First-principles data

[HSEsol] WSi4C5 [R3m]: DOS near EF (about ±0.4 eV) = 0.186 states/eV per atom
[HISS] Ag5Cu4 [C2/m], Pt substituting for Ag (site 2 of 3), 1 in 20: DOS near EF (about ±0.4 eV) = 0.236 states/eV per atom
[DFT-r2SCAN] Sc6PtSe2 [P-62m], neutral Sc vacancy defect (Vac_Sc) (11-fold site), periodic cell with 27 atoms: DOS near EF (about ±0.4 eV) = 0.941 states/eV per atom
[DFT-PBEsol] Co3Cu [P-6m2]: DOS near EF (about ±0.4 eV) = 0.971 states/eV per atom, spin polarization near the Fermi level = -51.00 %, maximum site-projected spin moment = 1.524 μB
[DFT (LDA)] ordered Sn0.25Ge0.75 [P3m1], neutral Sn antisite on the Ge site (Sn_Ge) (site 2 of 6), periodic cell with 32 atoms: DOS near EF (about ±0.4 eV) = 0.147 states/eV per atom
[r2SCAN+SOC] Ca2Cu3ZnGe4 [P-4m2], neutral B interstitial (B_i), periodic cell with 30 atoms: DOS near EF (about ±0.4 eV) = 0.312 states/eV per atom
[DFT-PBEsol] RhPtGa4 [P4/mmm], substitutional Pb on the Ga site (Pb_Ga), substituted fraction x = 1/16: DOS near EF (about ±0.4 eV) = 0.459 states/eV per atom
[v2-sregTM] Nb3WV2C6 [Pm]: DOS near EF (about ±0.4 eV) = 0.447 states/eV per atom